{"formula": "Sc5GeTe4", "sg": "R-3m", "xc": "r2SCAN+rVV10", "modulus of rigidity [GPa]": 40, "Young's modulus [GPa]": 100}
{"formula": "La2NiSi", "sg": "Amm2", "xc": "r²SCAN", "300 K resistivity of 8-nm-wide square nanowires from r2SCAN, corrected for spin-orbit interaction where applicable [μΩ·cm]": 228.9, "r2SCAN Drude scattering time τ of electrons at 300 K, including any SOC correction [fs]": 4.5, "ρph(77 K) from Ziman's formula (r2SCAN, with any SOC correction) [μΩ·cm]": 54.46, "plasma frequency ωp (r²SCAN, with any spin-orbit correction) [eV]": 2.12, "temperature coefficient of resistivity (TCR) due to electron-phonon scattering at 300 K [% per K]": 0.342, "resistivity along the most resistive direction divided by that along the least resistive (r²SCAN, any spin-orbit correction included)": 1.49}
{"formula": "In2AlN3", "sg": "P63mc", "xc": "r2SCAN, of the electrons alone, at long wavelengths", "refractive index anisotropy (Δn)": 0.028, "optical refractive index": 2.536}
{"formula": "Ca4In3Ge4", "sg": "C2/m", "case": "(40-1) surface", "xc": "r2SCAN+rVV10", "work function φ [eV]": 3.12}
{"formula": "CuSb3(10-17) surface", "sg": "R-3m", "xc": "r2SCAN+rVV10", "surface energy σ [J/m2]": 0.56}
{"formula": "Mn3Au5", "sg": "C2/m", "xc": "r²SCAN", "density [g cm⁻³]": 14.21, "energy relative to competing phases [meV/atom]": 53, "cohesive energy (E_coh) [eV per atom]": 3.61, "N(EF) [per eV per atom]": 0.34}
{"formula": "Ag2HgGeTeSe3", "sg": "Cm", "xc": "r2SCANh", "calculated smallest valence-to-conduction band separation at the same k-point [eV]": 0.41, "density [g cm⁻³]": 6.39, "energy relative to competing phases [meV/atom]": 25}
{"formula": "PrAlO3", "sg": "R-3c", "xc": "r²SCAN", "largest principal value of the r2SCAN BTE lattice thermal conductivity tensor at 300 K [W/(m·K)]": 10.44}
{"formula": "NiTcSb2O6", "sg": "C2/c", "xc": "r2SCAN+U", "ΔEf [eV per atom]": -1.42}
{"formula": "Sr2Ni5Zn5(131) surface", "sg": "Cmmm", "case": "non-spin-polarized", "xc": "r²SCAN", "surface energy σ [J/m2]": 1.22}
{"formula": "orthorhombic perovskite CaCrO3", "xc": "r2SCAN+U", "atomic volume [Å³/atom]": 10.5}
{"formula": "Y2Cu2O5", "sg": "Pnma", "xc": "r2SCAN+U", "calculated smallest valence-to-conduction band separation at the same k-point [eV]": 1.32}
{"formula": "MgTaRu2", "sg": "Fm-3m", "xc": "r²SCAN", "incompressibility [GPa]": 213}
{"formula": "SrMg3SnN4(40-3) surface", "sg": "Cm", "xc": "r²SCAN", "remark": "may be polar", "surface energy σ [J/m2]": 1.29}
{"formula": "NaInGe2O6", "sg": "C2/c", "xc": "DD-r2SCANH with spin-orbit coupling", "Eg^dir − Eg (DD-r2SCANH) [eV]": 0.26}
{"formula": "cubic BZO", "xc": "a photodiode's simulation (drift-diffusion, with HSE06's gap and AMSET on r2SCAN's bands)", "bandwidth-efficiency product [GHz]": 0.00, "QE at 266 nm [%]": 0.00}
{"formula": "Sr3AsP", "sg": "P21/c", "xc": "r²SCAN", "modulus of rigidity [GPa]": 21, "Young's modulus [GPa]": 52}
{"formula": "La3YO6", "sg": "R-3", "xc": "HSE06", "ε(0)": 15.5}
{"formula": "Ca3Ti2O7", "sg": "Cmc21", "xc": "Boltzmann equation in r2SCAN", "wave-like tunneling fraction of the lattice thermal conductivity at 300 K from the Boltzmann transport equation with r2SCAN [%]": 32.09, "highest-to-lowest directional ratio of lattice thermal conductivity κl at 300 K obtained by solving the BTE with r2SCAN force constants": 1.10, "smallest principal value of the lattice thermal conductivity tensor at 300 K from the Boltzmann transport equation with r²SCAN [W/(m·K)]": 3.28, "mean ratio of phonon line width to phonon frequency at 300 K (DFT-BTE, r2SCAN) [%]": 3.80, "κl,avg (300 K, phonon BTE, r2SCAN) [W/(m·K)]": 3.49, "r2SCAN orientationally averaged lattice thermal conductivity κ_lat for 20 nm grains at 300 K [W/(m·K)]": 2.41}
{"formula": "chalcopyrite copper gallium telluride", "xc": "derived from AMSET without the carriers' screening of phonons (r2SCAN's bands fitted to HSE06's, with spin-orbit coupling), and from the phonons' Boltzmann equation (r2SCAN)", "peak p-type ZT at 600 K with the lattice thermal conductivity scaled from 300 K": 0.273}
{"formula": "Lu3Se2S2", "sg": "C2/m", "xc": "r2SCAN+rVV10", "ΔEf [eV per atom]": -2.17}
{"formula": "auric sulfide (Au2S3)", "sg": "Fdd2", "case": "(110) facet", "xc": "r2SCAN+rVV10", "surface energy σ [J/m2]": 0.33}
{"formula": "double perovskite Tb2NiMnO6", "xc": "Boltzmann equation in r2SCAN+U", "remark": "without scattering by spins", "κL,max/κL,min at 300 K from the r²SCAN+U phonon BTE": 1.18, "minimum over directions of the lattice thermal conductivity κl at 300 K from Boltzmann transport using r2SCAN with a Hubbard U correction [W/(m·K)]": 6.91, "κl,avg (300 K, phonon BTE, r2SCAN+U) [W/(m·K)]": 7.39, "κl,avg at T = 300 K and grain size d = 50 nm from r²SCAN+U [W/(m·K)]": 3.6}
{"formula": "Cu2MgSiSe4(001) surface", "sg": "I-42m", "xc": "r²SCAN", "surface energy σ [J/m2]": 0.33}